The (11-20) surface of Hf2TiSiC4 (P3m1) (slab thickness = 5.1 Å) was studied in HSE06, where its theoretical VBM–CBM gap equals 0.81 eV. The (001) surface of Ru-Rh-Co-Al compound Ru3Rh2CoAl6 (Immm) (slab thickness = 12.5 Å) was studied in HSE06, where its theoretical VBM–CBM gap equals 0.00 eV.